DFT results

crystal & system & method & remark & result \\
\hline
gas-phase protolysis Mo(N(CH3)2)4 + (CH3)2NNH2 → Mo(CH3N(CH3)NH)(N(CH3)2)3 + HN(CH3)2 & - & ωB97M-V//ωB97X-D3(BJ) & this method missed its lab check on activation energies; part of the path wasn't followed, so the barrier may be higher & enthalpy of the singlet transition state relative to the separated reactants at 298 K 57.5 kJ mol⁻¹ \\
abstraction reaction O + Rh(Me-amd)(CO)$_2$ → OH + Rh(CH$_3$NC(CH$_2$)NCH$_3$)(CO)$_2$ (gas phase) & Me-amd: N,N'-dimethylacetamidinate & ωB97M-V//ωB97X-D3(BJ) & this method missed its lab check on activation energies; the saddle lies below the separated products & 298 K activation enthalpy for the triplet channel measured from the separated-reactant asymptote -30.5 kJ mol⁻¹ \\
gas-phase Al(N(CH$_3$)$_2$)3 + H -> Al(CH$_3$NCH$_2$)(N(CH$_3$)$_2$)2 + H$_2$ & - & PBE0-D3(BJ)//ωB97X-D3(BJ) & the same calculation in ωB97M-V missed its lab check on activation energies & 298 K activation enthalpy for the doublet channel measured from the separated-reactant asymptote -3.7 kJ mol⁻¹ \\
gas-phase protolysis Ni(CH2CHCH2)Cp + PH3 → Ni(PH2)Cp + CH3CHCH2 & - & PBE0-D3(BJ)//ωB97X-D3(BJ) & the same calculation in ωB97M-V missed its lab check on activation energies & 298 K activation enthalpy for the triplet channel measured from the separated-reactant asymptote 85.2 kJ mol⁻¹ \\
the gas-phase addition WOF4 + BCl3 → W(BCl2O)ClF4 & - & ωB97M-V//ωB97X-D3(BJ) & not checked against measurements & enthalpy of the singlet transition state relative to the separated reactants at 298 K 49.5 kJ mol⁻¹ \\
gas-phase oxidative addition IrCp + H2O → IrHCp(OH) & - & PBE0-D3(BJ)//ωB97X-D3(BJ) & the same calculation in ωB97M-V missed its lab check on activation energies; strong spin-orbit coupling is left out & 298 K activation enthalpy for the triplet channel measured from the separated-reactant asymptote -42.6 kJ mol⁻¹ \\
gas-phase reaction of MoI$_4$ with CH$_4$ giving the oxidative-addition product MoH(CH$_3$)I$_4$ & - & PW6B95-D3(BJ)//ωB97X-D3(BJ) & the same calculation in ωB97M-V missed its lab check on activation energies & enthalpy of the singlet transition state relative to the separated reactants at 298 K 201.5 kJ mol⁻¹ \\
gas-phase reaction of Mo(CH$_2$CHCHCH$_2$)$_2$ with NH$_3$ giving the oxidative-addition product MoH(CH$_2$CHCHCH$_2$)$_2$(NH$_2$) & - & r2SCAN-D4//ωB97X-D3(BJ) & the same calculation in ωB97M-V missed its lab check on activation energies & enthalpy of the singlet transition state relative to the separated reactants at 298 K 3.3 kJ mol⁻¹ \\
the gas-phase protolysis Ni(CH2CHCH2)Cp + CH3CH(CH3)OH → Ni(CH3CH(CH3)O)Cp + CH3CHCH2 & - & PW6B95-D3(BJ)//ωB97X-D3(BJ) & the same calculation in ωB97M-V missed its lab check on activation energies & 298 K activation enthalpy for the triplet channel measured from the separated-reactant asymptote 60.5 kJ mol⁻¹ \\
IrF$_6$ + CH$_3$SH → Ir(CH$_3$S)F$_5$ + HF (gas-phase protonolysis) & - & PW6B95-D3(BJ)//ωB97X-D3(BJ) & the same calculation in ωB97M-V missed its lab check on activation energies; strong spin-orbit coupling is left out & 298 K activation enthalpy for the doublet channel measured from the separated-reactant asymptote 43.4 kJ mol⁻¹ \\
gas-phase ligand exchange Ti(N(CH3)2)2Cl2 + Si2H6 → TiH(N(CH3)2)Cl2 + CH3N(CH3)SiH2SiH3 & - & ωB97M-V//ωB97X-D3(BJ) & not checked against measurements; the saddle lies below the separated products & enthalpy of the singlet transition state relative to the separated reactants at 298 K 49.1 kJ mol⁻¹ \\